DFT results

Within r2SCAN+rVV10, Si0.72Ca0.17Y0.11O1.291N0.323 glass (remark: a learned potential made the glass; this method failed its lab check; its conductivities tend to be low) is found to have a vibrational thermal conductivity at 600 K in the Allen–Feldman model of 1.02 W/mK.

Within r2SCAN+rVV10, Se70Sb30 glass (remark: a learned potential made the glass; this method failed its lab check; its conductivities tend to be low) is found to have a vibrational thermal conductivity at 600 K in the Allen–Feldman model of 0.158 W/mK.

Sb48Te29Se23 glass (at.%) was studied in r2SCAN+rVV10 (remark: a learned potential made the glass; this method failed its lab check; its conductivities tend to be low), where its vibrational thermal conductivity at 100 K in the Allen–Feldman model equals 0.159 W/mK, its vibrational thermal conductivity at 150 K in the Allen–Feldman model equals 0.167 W/mK, its vibrational thermal conductivity at 200 K in the Allen–Feldman model equals 0.170 W/mK, its vibrational thermal conductivity at 250 K in the Allen–Feldman model equals 0.171 W/mK, its vibrational thermal conductivity at 400 K in the Allen–Feldman model equals 0.173 W/mK and its vibrational thermal conductivity at 500 K in the Allen–Feldman model equals 0.173 W/mK.

Within r2SCAN+rVV10, C93H7 glass (ρ = 2.508 g/cm³) (remark: a learned potential made the glass; this method failed its lab check; its conductivities tend to be low) is found to have a vibrational thermal conductivity at 600 K in the Allen–Feldman model of 2.77 W/mK.

Within r2SCAN+rVV10, amorphous Si87Al13 oxide (remark: a learned potential made the glass; the cells have voids; this method failed its lab check; its conductivities tend to be low) is found to have a vibrational thermal conductivity at 100 K in the Allen–Feldman model of 0.458 W/mK, a vibrational thermal conductivity at 150 K in the Allen–Feldman model of 0.641 W/mK, a vibrational thermal conductivity at 200 K in the Allen–Feldman model of 0.770 W/mK, a vibrational thermal conductivity at 250 K in the Allen–Feldman model of 0.863 W/mK, a vibrational thermal conductivity at 400 K in the Allen–Feldman model of 1.03 W/mK and a vibrational thermal conductivity at 500 K in the Allen–Feldman model of 1.09 W/mK.

Se75Si25 glass was studied in r2SCAN+rVV10 (remark: a learned potential made the glass; this method failed its lab check; its conductivities tend to be low), where its vibrational thermal conductivity at 600 K in the Allen–Feldman model equals 0.146 W/mK.

Te50Ge30S20 glass was studied in r2SCAN+rVV10 (remark: a learned potential made the glass; this method failed its lab check; its conductivities tend to be low), where its vibrational thermal conductivity at 600 K in the Allen–Feldman model equals 0.128 W/mK.

SnO2–In2O3–ZnO glass (64.2 mol% SnO2, 21.2 mol% In2O3, 14.5 mol% ZnO) was studied in r2SCAN+rVV10 (remark: a learned potential made the glass; this method failed its lab check; its conductivities tend to be low), where its vibrational thermal conductivity at 100 K in the Allen–Feldman model equals 0.446 W/mK, its vibrational thermal conductivity at 150 K in the Allen–Feldman model equals 0.591 W/mK, its vibrational thermal conductivity at 200 K in the Allen–Feldman model equals 0.693 W/mK, its vibrational thermal conductivity at 250 K in the Allen–Feldman model equals 0.765 W/mK, its vibrational thermal conductivity at 400 K in the Allen–Feldman model equals 0.876 W/mK and its vibrational thermal conductivity at 500 K in the Allen–Feldman model equals 0.909 W/mK.

Within r2SCAN+rVV10, (SiO2)0.701(B2O3)0.201(P2O5)0.097 glass (remark: a learned potential made the glass; this method failed its lab check; its conductivities tend to be low) is found to have a vibrational thermal conductivity at 100 K in the Allen–Feldman model of 0.373 W/mK, a vibrational thermal conductivity at 150 K in the Allen–Feldman model of 0.512 W/mK, a vibrational thermal conductivity at 200 K in the Allen–Feldman model of 0.614 W/mK, a vibrational thermal conductivity at 250 K in the Allen–Feldman model of 0.690 W/mK, a vibrational thermal conductivity at 400 K in the Allen–Feldman model of 0.835 W/mK and a vibrational thermal conductivity at 500 K in the Allen–Feldman model of 0.891 W/mK.

As20Te53S27 glass (at.%) was studied in r2SCAN+rVV10 (remark: a learned potential made the glass; this method failed its lab check; its conductivities tend to be low), where its vibrational thermal conductivity at 600 K in the Allen–Feldman model equals 0.140 W/mK.

amorphous Al39Sn32Zn29 oxide was studied in r2SCAN+rVV10 (remark: a learned potential made the glass; this method failed its lab check; its conductivities tend to be low), where its vibrational thermal conductivity at 600 K in the Allen–Feldman model equals 0.988 W/mK.

Within r2SCAN+rVV10, (Al2O3)0.488(MgO)0.272(P2O5)0.112(SiO2)0.128 glass (remark: a learned potential made the glass; this method failed its lab check; its conductivities tend to be low) is found to have a vibrational thermal conductivity at 100 K in the Allen–Feldman model of 0.513 W/mK, a vibrational thermal conductivity at 150 K in the Allen–Feldman model of 0.779 W/mK, a vibrational thermal conductivity at 200 K in the Allen–Feldman model of 0.975 W/mK, a vibrational thermal conductivity at 250 K in the Allen–Feldman model of 1.12 W/mK, a vibrational thermal conductivity at 400 K in the Allen–Feldman model of 1.35 W/mK and a vibrational thermal conductivity at 500 K in the Allen–Feldman model of 1.43 W/mK.

Within r2SCAN+rVV10, (Ta2O5)0.661(Bi2O3)0.125(TiO2)0.214 glass (remark: a learned potential made the glass; this method failed its lab check; its conductivities tend to be low) is found to have a vibrational thermal conductivity at 100 K in the Allen–Feldman model of 0.347 W/mK, a vibrational thermal conductivity at 150 K in the Allen–Feldman model of 0.473 W/mK, a vibrational thermal conductivity at 200 K in the Allen–Feldman model of 0.566 W/mK, a vibrational thermal conductivity at 250 K in the Allen–Feldman model of 0.635 W/mK, a vibrational thermal conductivity at 400 K in the Allen–Feldman model of 0.754 W/mK and a vibrational thermal conductivity at 500 K in the Allen–Feldman model of 0.793 W/mK.

amorphous Sn78In17Si5 oxide was studied in r2SCAN+rVV10 (remark: a learned potential made the glass; this method failed its lab check; its conductivities tend to be low), where its vibrational thermal conductivity at 600 K in the Allen–Feldman model equals 0.885 W/mK.

(Ta2O5)0.64(Al2O3)0.162(BaO)0.198 glass was studied in r2SCAN+rVV10 (remark: a learned potential made the glass; this method failed its lab check; its conductivities tend to be low), where its vibrational thermal conductivity at 100 K in the Allen–Feldman model equals 0.322 W/mK, its vibrational thermal conductivity at 150 K in the Allen–Feldman model equals 0.431 W/mK, its vibrational thermal conductivity at 200 K in the Allen–Feldman model equals 0.511 W/mK, its vibrational thermal conductivity at 250 K in the Allen–Feldman model equals 0.571 W/mK, its vibrational thermal conductivity at 400 K in the Allen–Feldman model equals 0.675 W/mK and its vibrational thermal conductivity at 500 K in the Allen–Feldman model equals 0.709 W/mK.

Within r2SCAN+rVV10, (TiO2)0.762(Nb2O5)0.105(HfO2)0.133 glass (remark: a learned potential made the glass; this method failed its lab check; its conductivities tend to be low) is found to have a vibrational thermal conductivity at 600 K in the Allen–Feldman model of 1.24 W/mK.

Si0.52Ca0.29P0.11B0.08O1.725 glass was studied in r2SCAN+rVV10 (remark: a learned potential made the glass; this method failed its lab check; its conductivities tend to be low), where its vibrational thermal conductivity at 600 K in the Allen–Feldman model equals 0.870 W/mK.

amorphous B58H33Si9 at 1.526 g/cm³ was studied in r2SCAN+rVV10 (remark: a learned potential made the glass; this method failed its lab check; its conductivities tend to be low), where its vibrational thermal conductivity at 100 K in the Allen–Feldman model equals 0.206 W/mK, its vibrational thermal conductivity at 150 K in the Allen–Feldman model equals 0.278 W/mK, its vibrational thermal conductivity at 200 K in the Allen–Feldman model equals 0.331 W/mK, its vibrational thermal conductivity at 250 K in the Allen–Feldman model equals 0.372 W/mK, its vibrational thermal conductivity at 400 K in the Allen–Feldman model equals 0.448 W/mK and its vibrational thermal conductivity at 500 K in the Allen–Feldman model equals 0.475 W/mK.

Within r2SCAN+rVV10, an amorphous solid of 20.3% PbO, 5.2% Bi2O3, 4.9% Al2O3, 69.6% SiO2 by moles (remark: a learned potential made the glass; this method failed its lab check; its conductivities tend to be low) is found to have a vibrational thermal conductivity at 100 K in the Allen–Feldman model of 0.318 W/mK, a vibrational thermal conductivity at 150 K in the Allen–Feldman model of 0.432 W/mK, a vibrational thermal conductivity at 200 K in the Allen–Feldman model of 0.514 W/mK, a vibrational thermal conductivity at 250 K in the Allen–Feldman model of 0.573 W/mK, a vibrational thermal conductivity at 400 K in the Allen–Feldman model of 0.678 W/mK and a vibrational thermal conductivity at 500 K in the Allen–Feldman model of 0.716 W/mK.

Within r2SCAN+rVV10, (Y2O3)0.293(SiO2)0.496(Al2O3)0.211 glass (remark: a learned potential made the glass; this method failed its lab check; its conductivities tend to be low) is found to have a vibrational thermal conductivity at 100 K in the Allen–Feldman model of 0.424 W/mK, a vibrational thermal conductivity at 150 K in the Allen–Feldman model of 0.589 W/mK, a vibrational thermal conductivity at 200 K in the Allen–Feldman model of 0.703 W/mK, a vibrational thermal conductivity at 250 K in the Allen–Feldman model of 0.782 W/mK, a vibrational thermal conductivity at 400 K in the Allen–Feldman model of 0.914 W/mK and a vibrational thermal conductivity at 500 K in the Allen–Feldman model of 0.958 W/mK.

Within r2SCAN+rVV10, Ge30Si28Se42 glass (at.%) (remark: a learned potential made the glass; this method failed its lab check; its conductivities tend to be low) is found to have a vibrational thermal conductivity at 600 K in the Allen–Feldman model of 0.227 W/mK.

Within r2SCAN+rVV10, Si74C13N13 glass (ρ = 2.398 g/cm³) (remark: a learned potential made the glass; this method failed its lab check; its conductivities tend to be low) is found to have a vibrational thermal conductivity at 600 K in the Allen–Feldman model of 0.866 W/mK.

Ge19Sb27Se54 glass (at.%) was studied in r2SCAN+rVV10 (remark: a learned potential made the glass; this method failed its lab check; its conductivities tend to be low), where its vibrational thermal conductivity at 600 K in the Allen–Feldman model equals 0.164 W/mK.

(Al2O3)0.481(SiO2)0.193(HfO2)0.178(SrO)0.148 glass was studied in r2SCAN+rVV10 (remark: a learned potential made the glass; this method failed its lab check; its conductivities tend to be low), where its vibrational thermal conductivity at 100 K in the Allen–Feldman model equals 0.416 W/mK, its vibrational thermal conductivity at 150 K in the Allen–Feldman model equals 0.616 W/mK, its vibrational thermal conductivity at 200 K in the Allen–Feldman model equals 0.766 W/mK, its vibrational thermal conductivity at 250 K in the Allen–Feldman model equals 0.876 W/mK, its vibrational thermal conductivity at 400 K in the Allen–Feldman model equals 1.06 W/mK and its vibrational thermal conductivity at 500 K in the Allen–Feldman model equals 1.13 W/mK.

La0.46Hf0.38Si0.16O1.615N0.103 glass was studied in r2SCAN+rVV10 (remark: a learned potential made the glass; this method failed its lab check; its conductivities tend to be low), where its vibrational thermal conductivity at 100 K in the Allen–Feldman model equals 0.375 W/mK, its vibrational thermal conductivity at 150 K in the Allen–Feldman model equals 0.497 W/mK, its vibrational thermal conductivity at 200 K in the Allen–Feldman model equals 0.582 W/mK, its vibrational thermal conductivity at 250 K in the Allen–Feldman model equals 0.642 W/mK, its vibrational thermal conductivity at 400 K in the Allen–Feldman model equals 0.733 W/mK and its vibrational thermal conductivity at 500 K in the Allen–Feldman model equals 0.761 W/mK.

Si65N35 glass (ρ = 2.564 g/cm³) was studied in r2SCAN+rVV10 (remark: a learned potential made the glass; this method failed its lab check; its conductivities tend to be low), where its vibrational thermal conductivity at 600 K in the Allen–Feldman model equals 1.04 W/mK.

amorphous Ge36Te39S25 was studied in r2SCAN+rVV10 (remark: a learned potential made the glass; this method failed its lab check; its conductivities tend to be low), where its vibrational thermal conductivity at 100 K in the Allen–Feldman model equals 0.129 W/mK, its vibrational thermal conductivity at 150 K in the Allen–Feldman model equals 0.137 W/mK, its vibrational thermal conductivity at 200 K in the Allen–Feldman model equals 0.140 W/mK, its vibrational thermal conductivity at 250 K in the Allen–Feldman model equals 0.142 W/mK, its vibrational thermal conductivity at 400 K in the Allen–Feldman model equals 0.144 W/mK and its vibrational thermal conductivity at 500 K in the Allen–Feldman model equals 0.144 W/mK.

(In2O3)0.579(Al2O3)0.15(Ga2O3)0.14(SnO2)0.131 glass was studied in r2SCAN+rVV10 (remark: a learned potential made the glass; this method failed its lab check; its conductivities tend to be low), where its vibrational thermal conductivity at 100 K in the Allen–Feldman model equals 0.429 W/mK, its vibrational thermal conductivity at 150 K in the Allen–Feldman model equals 0.571 W/mK, its vibrational thermal conductivity at 200 K in the Allen–Feldman model equals 0.670 W/mK, its vibrational thermal conductivity at 250 K in the Allen–Feldman model equals 0.739 W/mK, its vibrational thermal conductivity at 400 K in the Allen–Feldman model equals 0.845 W/mK and its vibrational thermal conductivity at 500 K in the Allen–Feldman model equals 0.877 W/mK.

Ag7Sb43Se50 glass (at.%) was studied in r2SCAN+rVV10 (remark: a learned potential made the glass; this method failed its lab check; its conductivities tend to be low), where its vibrational thermal conductivity at 100 K in the Allen–Feldman model equals 0.157 W/mK, its vibrational thermal conductivity at 150 K in the Allen–Feldman model equals 0.167 W/mK, its vibrational thermal conductivity at 200 K in the Allen–Feldman model equals 0.171 W/mK, its vibrational thermal conductivity at 250 K in the Allen–Feldman model equals 0.173 W/mK, its vibrational thermal conductivity at 400 K in the Allen–Feldman model equals 0.175 W/mK and its vibrational thermal conductivity at 500 K in the Allen–Feldman model equals 0.175 W/mK.

Ag21Te79 glass (at.%) was studied in r2SCAN+rVV10 (remark: a learned potential made the glass; this method failed its lab check; its conductivities tend to be low), where its vibrational thermal conductivity at 600 K in the Allen–Feldman model equals 0.178 W/mK.

amorphous Ge38As28Se34 was studied in r2SCAN+rVV10 (remark: a learned potential made the glass; this method failed its lab check; its conductivities tend to be low), where its vibrational thermal conductivity at 100 K in the Allen–Feldman model equals 0.178 W/mK, its vibrational thermal conductivity at 150 K in the Allen–Feldman model equals 0.191 W/mK, its vibrational thermal conductivity at 200 K in the Allen–Feldman model equals 0.197 W/mK, its vibrational thermal conductivity at 250 K in the Allen–Feldman model equals 0.200 W/mK, its vibrational thermal conductivity at 400 K in the Allen–Feldman model equals 0.203 W/mK and its vibrational thermal conductivity at 500 K in the Allen–Feldman model equals 0.204 W/mK.

Within r2SCAN+rVV10, (SnO2)0.667(In2O3)0.111(WO3)0.222 glass (remark: a learned potential made the glass; this method failed its lab check; its conductivities tend to be low) is found to have a vibrational thermal conductivity at 100 K in the Allen–Feldman model of 0.383 W/mK, a vibrational thermal conductivity at 150 K in the Allen–Feldman model of 0.508 W/mK, a vibrational thermal conductivity at 200 K in the Allen–Feldman model of 0.595 W/mK, a vibrational thermal conductivity at 250 K in the Allen–Feldman model of 0.656 W/mK, a vibrational thermal conductivity at 400 K in the Allen–Feldman model of 0.754 W/mK and a vibrational thermal conductivity at 500 K in the Allen–Feldman model of 0.785 W/mK.